Calculations on boron-doped diamond (C) with [B] = 10^20.7 cm⁻³ grown at 1500 °C with VASP (PBEsol) yield a log₁₀ of the hole density in cm⁻³ of 20.70, a log10 dopant solubility [cm^-3] of 20.08 and a dopant supersaturation of 0.495 eV.
Calculations on niobium-doped WS2 with a dopant concentration of 10^19.5 cm⁻³, annealed at 425 °C after growth at 925 °C, an anion share of 0.7 and a hydrogen partial pressure of 10^−3.5 bar with our DFT code (r2SCAN) (remark: hydrogen from H2 or its compound with the anion, whichever gives it the lower chemical potential) yield a log₁₀ of the hole density in cm⁻³ of 18.99, an acceptor binding energy of 0.110 eV and a dopant supersaturation of -0.724 eV.
With VASP (PBEsol), we obtain for Cd/Te co-doped GaSe (Cd: 10^17.3 cm⁻³, Te: 10^19.5 cm⁻³, growth temperature: 900 °C, anion share: 0.85) a log₁₀ of the hole density in cm⁻³ of 16.21, a log10 of the number of compensating elementary charges per cm³ of 17.26, a log10 dopant solubility [cm^-3] of 18.68 and a dopant supersaturation of -0.359 eV.
Calculations on CuAlO2, doped with 10^17.5 cm⁻³ Mg, grown at 1100 °C with anion share 1 and copper share 1 with our DFT code (r2SCAN) yield a log₁₀ of the hole density in cm⁻³ of 19.39, a log10 of the number of compensating elementary charges per cm³ of 14.6 and a dopant supersaturation of -1.34 eV.
With VASP (PBEsol), we obtain for SnO, doped with 10^19.8 cm⁻³ Na, grown at 700 °C with anion share 1 and 10^−3 bar of hydrogen (remark: hydrogen from H2 or its compound with the anion, whichever gives it the lower chemical potential) a log₁₀ of the hole density in cm⁻³ of 19.87, an acceptor binding energy of 0.0606 eV and a dopant supersaturation of 0.0675 eV.
With our DFT code (r2SCAN), we obtain for Ge:Ga ([Ga] = 10^17.9 cm⁻³) grown at 750 °C a log₁₀ of the hole density in cm⁻³ of 18.27, an acceptor binding energy of 0.00847 eV and a dopant supersaturation of -1.14 eV.
Calculations on Be-doped GaAs (10^15.5 cm⁻³) grown at 600 °C with an anion share of 0.5 with VASP (PBEsol) yield a log₁₀ of the hole density in cm⁻³ of 16.42, an acceptor binding energy of 0.0202 eV, a log10 dopant solubility [cm^-3] of 20.48 and a dopant supersaturation of -1.31 eV.
Calculations on Be-doped AlSb (10^18.4 cm⁻³) grown at 450 °C with an anion share of 0.55 with our DFT code (r2SCAN) yield a log₁₀ of the hole density in cm⁻³ of 18.40, an acceptor binding energy of 0.0293 eV and a dopant supersaturation of -0.136 eV.
Calculations on GaSb–GaAs mixed crystal with 10% GaAs and Be impurities at a density of 10^20.23 cm⁻³ (growth conditions: 700 °C, anion share 0.7) with our DFT code (r2SCAN) yield a log₁₀ of the hole density in cm⁻³ of 20.23, an acceptor binding energy of 0.0110 eV, a log10 of the number of compensating elementary charges per cm³ of 15.1 and a dopant supersaturation of -0.198 eV.
Calculations on GaP, doped with 10^16.72 cm⁻³ Zn, grown at 1000 °C with anion share 0.48 with VASP (PBEsol with hybrid band edges) yield a log₁₀ of the hole density in cm⁻³ of 16.70, an acceptor binding energy of 0.0451 eV and a dopant supersaturation of -1.44 eV.
Calculations on GaAs–GaSb mixed crystal with 50% GaSb and Cd impurities at a density of 10^18.43 cm⁻³ (growth conditions: 550 °C, anion share 0.3) with VASP (PBEsol with hybrid band edges) yield a log₁₀ of the hole density in cm⁻³ of 18.43, a log10 of the number of compensating elementary charges per cm³ of 12.89, a log10 dopant solubility [cm^-3] of 18.44 and a dopant supersaturation of -0.00292 eV.
With our DFT code (r2SCAN), we obtain for zinc-doped InAs with a dopant concentration of 10^19.7 cm⁻³, annealed at 375 °C after growth at 800 °C, an anion share of 0.5 and a hydrogen partial pressure of 10^−2.5 bar a log₁₀ of the hole density in cm⁻³ of 19.70, a log10 of the number of compensating elementary charges per cm³ of 16.06, a log10 dopant solubility [cm^-3] of 20.50 and a dopant supersaturation of -0.315 eV.